Simulation summary

r²SCAN+U gives FeScW₂O₈ (#2) a formation energy per atom of -2.5 eV atom⁻¹.

diffusion Monte Carlo on cohesion (with LDA's fixed nodes) predicts that pyrite-type MgSe₂ (#205) has an atomisation energy per atom calculated with diffusion QMC of 3.24 eV atom⁻¹.